DFT results

amorphous SiO2 with 4.1 Si-CH3 per nm², C atom (in a molecule with no bond to the surface; bonded to 3 H and N; one of 4 alike) of intact adsorbed Zr(NEtMe)4, coverage 0.69 per nm² by PBEsol ΔSCF on r²SCAN+rVV10 geometries (remark: its lab check passed, but had no case like this; one small patch, and a learned potential made the glass) => BE(C 1s) relative to E_vac of the surface prior to adsorption (single-line experimental calibration) 290.00 eV